{"compound": "(111) face of silicon with one CH3 grafted onto each outermost silicon atom", "system": "band of the umbrella of CH3 bonded to Si (9 modes per cell), slab model with a cell area of 1.2 nm²", "method": "r²SCAN+rVV10", "remark": "not checked against measurements; this method's intensities are noisy on Si and Ge, and weak ones by twofold or more", "per-cell infrared absorption intensity for light polarized normal to the surface [km/mol]": 43}